Simulation summary

With r²SCAN on HSE06 geometries, we obtain for the (N_{As} + S_{As}) complex in ZB GaAs (charge 0, spin 1/2, about Cs symmetry, nucleus: Ga with 1 N at 2.08 Å, 2 As at 2.55 Å and 1 S at 2.72 Å, with the most spin) (remark: this charge is never the stable one; probably depends on the cell's size; the isotropic part lacks core polarization; in a test radical the isotropic part was over 25% off the all-electron value) an isotropic ⁶⁹Ga hyperfine coupling a of 2336 MHz and an axial ⁶⁹Ga hyperfine coupling b (A∥ = a + 2b) of 18.7 MHz.

Calculations on an Al/Cu-terminated η2-CuAl(001) slab (axes b < c < a) with adsorbed CO (1.23 nm² surface supercell) with r²SCAN+rVV10//rev-vdW-DF2 (remark: not checked against measurements; the surface itself rearranges; a forced packing, past saturation) yield a mean adsorption energy per adsorbate (negative if bound) (13.0 per nm²) of -0.57 eV.